Simulation summary

At the ωB97X-D3(BJ) level, gaseous Ta(O)Me3⁻ (doublet, anion of: trimethyloxotantalum) shows a maximum C–Ta–O valence angle of 115 °.